At the r²SCAN level, InSn3 [P-6m2] (remark: doubtful: it includes the strain energy of another functional's geometry) shows an E_f of 0.18 eV atom⁻¹.
According to AM05, Cd5Se3Te2 [R3m] (remark: doubtful: it includes the strain energy of another functional's geometry) has an E_f of -0.46 eV atom⁻¹.
At the rev-vdW-DF2 level, Ca2MgO3 [P-3m1] (remark: doubtful: it includes the strain energy of another functional's geometry) shows an E_f of -3.08 eV atom⁻¹.
When Sr3P2O8 (R-3m) is measured, the formation enthalpy is -985.4 kcal/mol (298 K). According to PBEsol, palmierite-type Sr3P2O8 has an E_f of -3.01 eV atom⁻¹.
According to HSE06, ZrTiCoGe [Pmc21] (remark: doubtful: it includes the strain energy of another functional's geometry) has an E_f of -0.42 eV atom⁻¹.
According to r²SCAN, Ba2Sr2O3 [Cmm2] has an E_f of -2.33 eV atom⁻¹.
At the r²SCAN level, KGeO6I [P312] shows an E_f of -1.18 eV atom⁻¹.
At the HSE06 level, Ta4Rh5 [I4/mmm] (remark: doubtful: it includes the strain energy of another functional's geometry) shows an E_f of -0.67 eV atom⁻¹.
At the GAM level, Ni3Sn2Sb2 [Cm] (remark: doubtful: it includes the strain energy of another functional's geometry) shows an E_f of -0.15 eV atom⁻¹.
At the PBEsol level, Zn3Cd3S4Se2 [P1] shows an E_f of -0.66 eV atom⁻¹.
At the r²SCAN+D3(BJ) level, HfZr3Se8 [R-3m] shows an E_f of -1.57 eV atom⁻¹.
According to HSE06, CaNi2P4 [Fddd] (remark: doubtful: it includes the strain energy of another functional's geometry) has an E_f of -0.66 eV atom⁻¹.